PBEsol on r2SCAN geometries predicts that an additional rhodium atom in the amorphous Si4O5N2 matrix (net charge +1, Fermi energy at midgap, cell average over ground-state sites) (remark: not checked against measurements; a learned potential made the glass; this method may prefer other sites) has an insertion energy relative to bulk Rh of 3.16 eV and a dissolution energy with respect to a free Rh atom of -3.51 eV.